Simulation summary

PBE run on TaS2, sheet (remark: without LO-TO splitting) finished: highest Γ-point phonon frequency = 365 cm-1